## hexagonal Ba₅Bi₃ (space group No. 193)
revTPSS results
remark: doubtful: it includes the strain energy of another functional's geometry
formation energy: -0.95 eV atom⁻¹

## rhombohedral RbLiTaNbO₆ (space group No. 160)
revPBE results
formation energy: -2.34 eV atom⁻¹

## rhombohedral copper gallium telluride (CuGaTe₂) (space group No. 166)
DFT (PBE) results
formation energy: -0.10 eV atom⁻¹
experimental value: CuGaTe2 (I-42d): formation enthalpy = -168.2 kJ/mol

## rhombohedral NbRu (space group No. 166)
DFT (PBEsol) results
formation energy: 0.07 eV atom⁻¹

## tetragonal TiPdSi₂ (space group No. 123)
DFT (LDA) results
formation energy: -0.61 eV atom⁻¹

## hexagonal MgIn₂SiO₆ (space group No. 187)
MACE-MPA-0+D3(BJ) (machine-learned potential) results
formation energy: -2.15 eV atom⁻¹

## AuHgGe8 (space group C222)
AM05 results
formation energy: 0.12 eV atom⁻¹

## monoclinic Sc₂Y₂Al₃N₇ (space group No. 8)
PET-OMAD-S (machine-learned potential) results
formation energy: -1.51 eV atom⁻¹

## orthorhombic MgHg₃S₂Se₂ (space group No. 38)
DFT (LDA) results
formation energy: -0.60 eV atom⁻¹

## orthorhombic WSnS₄ (space group No. 31)
DFT (LDA) results
remark: doubtful: it includes the strain energy of another functional's geometry
formation energy: -0.54 eV atom⁻¹

## tetragonal RbK₂CrF₇ (space group No. 127)
PBE+U results
formation energy: -2.97 eV atom⁻¹

## orthorhombic Pb₄Bi₂PN (space group No. 38)
DFT (PBEsol) results
formation energy: 0.22 eV atom⁻¹

## tetragonal Sr₂NbSnO₆ (space group No. 87)
revTPSS results
remark: doubtful: it includes the strain energy of another functional's geometry
formation energy: -2.47 eV atom⁻¹

## monoclinic NiCu₅ (space group No. 12)
SevenNet-0 (machine-learned potential) results
formation energy: 0.02 eV atom⁻¹

## orthorhombic SnGe₂O₆ (space group No. 21)
DFT (r2SCAN) results
formation energy: -1.61 eV atom⁻¹

## trigonal TiTaNb₂N₄ (space group No. 156)
PET-MAD-S 1.6 (machine-learned potential) results
formation energy: -1.49 eV atom⁻¹

## HfZr2GeO8 (space group C222)
DFT (PBE) results
remark: doubtful: it includes the strain energy of another functional's geometry
formation energy: -2.93 eV atom⁻¹

## rhombohedral MnInGaO₄ (space group No. 160)
DFT (r2SCAN) results
remark: not the ground state; doubtful: it includes the strain energy of another functional's geometry
formation energy: -1.92 eV atom⁻¹

## BaSrNb2O6 (space group P4/mmm)
DFT (PBE) results
formation energy: -2.84 eV atom⁻¹

## cubic SnGe₇ (space group No. 215)
DFT (LDA) results
formation energy: 0.03 eV atom⁻¹

## GaY2BAs4 (space group Pm)
PET-MAD-S 1.6 (machine-learned potential) results
formation energy: -0.72 eV atom⁻¹

## cubic Ca₃Au₈ (space group No. 229)
SCAN results
remark: doubtful: it includes the strain energy of another functional's geometry
formation energy: -0.60 eV atom⁻¹

## orthorhombic aluminum niobate (AlNbO₄) (space group No. 31)
DFT (PBEsol) results
formation energy: -2.71 eV atom⁻¹

## rhombohedral KBe₂BO₃F₂ (space group No. 167)
PBE+D3 results
formation energy: -2.89 eV atom⁻¹